Compound & Symmetry & System & Theory & Substitution energy [eV] \\
\hline
La₄LuScO₉ & Cm, monoclinic & nitrogen at the oxygen position (NO) (site 1 of 9), substitution level 1/18 & HSE06 & 5.28 \\